First-principles data

Calculations on Ge2Si5C5Sn2 in R3m with MACE-MPA-0 (machine-learned potential) yield an elastic constant C44 of 50.38 GPa, a Hill-averaged Poisson ratio of 0.297, a HV (empirical estimate) of 7.908 GPa, an isotropic aggregate VP of 6.263 km s⁻¹, a shear sound speed (polycrystalline) of 3.364 km s⁻¹ and a Debye characteristic temperature from elastic data of 454.0 K.
With PET-OMat-S (machine-learned potential), we obtain for TaPd2Au in I4/mmm (on the lattice of TaPd2Cu) an elastic constant C44 of 129.5 GPa, a Hill-averaged Poisson ratio of 0.352, an isotropic aggregate VP of 5.032 km s⁻¹, a shear sound speed (polycrystalline) of 2.403 km s⁻¹ and a Debye characteristic temperature from elastic data of 327.1 K.
With HSE06, we obtain for MnAl2PbO6 in R3 (remark: not the ground state) an elastic constant C44 of 61.87 GPa, a highest spin moment of any atom of 2.799 μ_B, a Hill-averaged Poisson ratio of 0.294, an isotropic aggregate VP of 6.606 km s⁻¹, a shear sound speed (polycrystalline) of 3.569 km s⁻¹ and a Debye characteristic temperature from elastic data of 545.4 K.
With MACE-MPA-0 (machine-learned potential), we obtain for CrCuPd6 in P4/mmm (remark: not the ground state) an elastic constant C44 of 88.91 GPa, a Hill-averaged Poisson ratio of 0.323, an isotropic aggregate VP of 4.646 km s⁻¹, a shear sound speed (polycrystalline) of 2.377 km s⁻¹ and a Debye characteristic temperature from elastic data of 322.2 K.
Calculations on Pd2PTe3 in P-3m1 (on the lattice of Pd2AsTe3) with MACE-MPA-0 (machine-learned potential) yield an elastic constant C44 of 12.37 GPa, a Hill-averaged Poisson ratio of 0.325, an isotropic aggregate VP of 2.752 km s⁻¹, a shear sound speed (polycrystalline) of 1.402 km s⁻¹ and a Debye characteristic temperature from elastic data of 161.8 K.
Calculations on In3Ga4P6As in R3m with PET-OMAD-S (machine-learned potential) yield an elastic constant C44 of 30.26 GPa, a Hill-averaged Poisson ratio of 0.285, a HV (empirical estimate) of 5.259 GPa, an isotropic aggregate VP of 5.011 km s⁻¹, a shear sound speed (polycrystalline) of 2.748 km s⁻¹ and a Debye characteristic temperature from elastic data of 321.9 K.
Calculations on Sn3PtS7Te in R3m with MACE-MPA-0 (machine-learned potential) yield an elastic constant C44 of 21.24 GPa, a Hill-averaged Poisson ratio of 0.262, an isotropic aggregate VP of 3.651 km s⁻¹, a shear sound speed (polycrystalline) of 2.072 km s⁻¹ and a Debye characteristic temperature from elastic data of 235.3 K.
With SevenNet-0 (machine-learned potential), we obtain for Mg2LaSbO6 in R3 an elastic constant C44 of 55.22 GPa, a Hill-averaged Poisson ratio of 0.294, an isotropic aggregate VP of 6.031 km s⁻¹, a shear sound speed (polycrystalline) of 3.259 km s⁻¹ and a Debye characteristic temperature from elastic data of 464.2 K.
Calculations on Na5FCl4 in I4/mmm with SevenNet-l3i5+D3(BJ) (machine-learned potential) yield an elastic constant C44 of 9.41 GPa, a Hill-averaged Poisson ratio of 0.297, an isotropic aggregate VP of 4.532 km s⁻¹, a shear sound speed (polycrystalline) of 2.436 km s⁻¹ and a Debye characteristic temperature from elastic data of 289.2 K.
With PET-OMat-S (machine-learned potential), we obtain for Zr2IrRh3 in R-3m an elastic constant C44 of 84.24 GPa, a Hill-averaged Poisson ratio of 0.305, an isotropic aggregate VP of 5.395 km s⁻¹, a shear sound speed (polycrystalline) of 2.857 km s⁻¹ and a Debye characteristic temperature from elastic data of 371.7 K.
Calculations on Ca6SiGeO2 in P4/mmm with PBEsol yield an elastic constant C44 of 53.32 GPa, a Hill-averaged Poisson ratio of 0.173, an isotropic aggregate VP of 6.674 km s⁻¹, a shear sound speed (polycrystalline) of 4.196 km s⁻¹ and a Debye characteristic temperature from elastic data of 504.3 K.
With EAM (force field), we obtain for Pd2PtNi3 in R-3m an elastic constant C44 of 41.90 GPa, a Hill-averaged Poisson ratio of 0.377, an isotropic aggregate VP of 4.473 km s⁻¹, a shear sound speed (polycrystalline) of 1.985 km s⁻¹ and a Debye characteristic temperature from elastic data of 285.2 K.